First-principles data

| crystal | space group | system | functional | d(In–P) of the most stretched bond at shear strain γ = 17.5% [Å] | d(In–P) of the most stretched bond at shear strain γ = 21% [Å] | d(In–P) of the most stretched bond at shear strain γ = 22.8% [Å] | d(In–P) of the most stretched bond at shear strain γ = 24.5% [Å] |
|---|---|---|---|---|---|---|---|
| InP | F-43m, cubic | ordered alloy with C substituting for 1 of 8 In atoms, In7CP8 (F-43m), uncharged cell, pure shear stress on (111) along [11-2], other stresses zero | r²SCAN | 2.743 | 2.781 | 2.798 | 2.824 |